Simulation summary

At the rev-vdW-DF2 level, the band of the O-H stretch of weakly hydrogen-bonded OH bonded to Si (2 modes per cell) at the reacting site before the step Mo(CO)6 → Mo(CO)5* + CO on α-cristobalite SiO2(101) slab bearing 4.9 single silanols (≡Si-OH) per square nanometer of surface (cell area 1.6 nm²) (remark: such values missed their lab check in r2SCAN+rVV10) shows an intensity-weighted centroid of the harmonic frequencies of 3539 cm⁻¹.